Calculated properties

Task: estimate the DFT-r2SCAN result for a neutral C vacancy defect (Vac_{C}) (next to 1 Hf and 5 Ta) in HfTa₃C₄ [Cmmm] (32-atom cell, from the pure elements).
Answer: defect formation energy 0.8 eV

Q: What does HLE17 give for YSc₅InN₇ [Cm]?
A: The theoretical largest energy gap near the Fermi level is 0.980 eV and the theoretical HOMO-LUMO gap is 0.980 eV.

Q: What does WC give for ordered Ca₂Sn₀.₅Ge₀.₅Te₃ [C2/m]?
A: The hole conductivity effective mass (directional harmonic mean) is 0.330 m₀.

Task: estimate the DFT-HSE06 result for a Ni atom occupying a Mg lattice site (Ni_{Mg}) (site 2 of 3) in wadsleyite (magnesium orthosilicate) (1 in 16).
Answer: cell parameter a 5.701 Å, b-axis length 11.42 Å, length of lattice vector c 8.253 Å, average distance from the impurity site to the 6 nearest atoms 2.084 Å and volumetric strain based on volume per atom -0.100 %

Task: estimate the HSEsol result for a neutral H interstitial defect (Hᵢ) in double perovskite Cs₂NaBiF₆ (30-atom cell).
Answer: theoretical largest energy gap near the Fermi level 3.628 eV, theoretical HOMO-LUMO gap 1.732 eV, total magnetic moment per cell 1 μB and largest local magnetic moment (spin contribution) 0.415 μB

Task: estimate the rMS-RPBEl result for an Y atom occupying an In lattice site (Y_{In}) (site 1 of 2) in super-Cmcm indium(III) antimonide (1 in 12) (remark: doubtful: it includes the strain energy of another functional's geometry).
Answer: substitutional energy -1.8 eV

Task: estimate the DFT-r2SCAN result for a Pt atom occupying a Rh lattice site (Pt_{Rh}) in CrRh₃ [Pm3̄m] (4.17% Pt).
Answer: cell parameter a 3.789 Å, average distance from the impurity site to the 12 nearest atoms 2.694 Å and volumetric strain based on volume per atom 0.137 %

Task: estimate the DFT-PBEsol result for neutral interstitial La (Laᵢ) in La₂YPt₂ [P4/mbm] (30-atom cell, from the pure elements).
Answer: defect formation energy 2.9 eV

Task: estimate the BLYP result for an Al atom occupying a Ga lattice site (Al_{Ga}) in Pt₂AgGa [P4/mmm] (1 in 8).
Answer: electronic DOS in a window of about ±0.4 eV centered on the Fermi energy 0.254 states/eV per atom

Q: What does DFT-HSE06 give for Y₂Pt₄CuGe₃ [P4̄m2]?
A: The electronic DOS in a window of about ±0.4 eV centered on the Fermi energy is 0.409 states/eV per atom.

Q: What does DFT-HSE06 give for Cs₃ReO₄ [Imm2]?
A: The theoretical largest energy gap near the Fermi level is 2.988 eV and the theoretical HOMO-LUMO gap is 2.988 eV.

Q: What does DFT-HSE06 give for the (11-20) surface of Nb3WC4 [R-3m] (7.8 Å film)?
A: The electron work function is 3.9 eV.

Q: What does DFT-PBEsol give for a neutral H vacancy defect (Vac_{H}) in NaCu₂H₂Se₂O₁₀ [C2/m] (34-atom cell, from the pure elements)?
A: The defect formation energy is 2.5 eV.

Task: estimate the r²SCAN-L result for CaNi₂Cu₄ [I4/mmm].
Answer: electronic DOS in a window of about ±0.4 eV centered on the Fermi energy 0.652 states/eV per atom

Task: estimate the r²SCAN+rVV10 result for NaLiMnI₂Br₂ [C2].
Answer: total magnetic moment per atom 0.7 Bohr magnetons per atom

Task: estimate the DFT-HSE06 result for the Cu₂GeO₃(010) surface [Cc] (10.6 Å film).
Answer: ionization energy 6.6 eV

Task: estimate the DFT-r2SCAN result for the ScCuIn(101̄0) surface [P6̄2m] (19.0 Å film) (remark: doubtful).
Answer: electronic DOS in a window of about ±0.2 eV centered on the Fermi energy 0.464 states/eV per atom

Q: What does DFT-HSE06 give for a (101) surface slab of SrNi₄Sn₂ (about 8 Å thick, with Cu for the outermost Ni)?
A: The electron work function is 3.6 eV.

Q: What does r²SCAN+rVV10+SOC give for SrLaIr₂Ga₂ [P3̄m1] (remark: doubtful: it includes the strain energy of another functional's geometry)?
A: The E_f is -0.7 eV/atom.

Q: What does DFT-r2SCAN give for a Zr atom occupying a Hf lattice site (Zr_{Hf}) in Ti₃HfCN₃ [Pm3̄m] (1 in 4) (remark: doubtful)?
A: The substitutional energy is 0.2 eV.

Task: estimate the DFT-r2SCAN result for La6CoTe2 [P31m].
Answer: electronic DOS in a window of about ±0.4 eV centered on the Fermi energy 1.039 states/eV per atom

Task: estimate the mBEEF result for Ti₂CoPd [Cmmm].
Answer: electronic DOS in a window of about ±0.4 eV centered on the Fermi energy 1.116 states/eV per atom

Task: estimate the rVV10 result for CaMgP2Se6 [R3].
Answer: theoretical bandgap energy 2.0 eV

Task: estimate the WC result for the Sr₃Ca₄(101) surface [I4/mmm] (9.0 Å film).
Answer: specific surface energy 0.7 J m-2